First-principles data

CaMnS$_{2}$ (calcium manganese sulfide) (I4$_{1}$/amd) by DFT-PBE -> CBM effective mass 0.67 m₀
HfTiZr2O8 (Immm), on the lattice of HfTiGe2O8 by DFT-PBE -> CBM effective mass 0.96 m₀
SnCdO2 (P4/nmm) by rev-vdW-DF2 -> CBM effective mass 0.55 m₀
Y2Ga3AlN6 (Cm) by WC -> CBM effective mass 0.28 m₀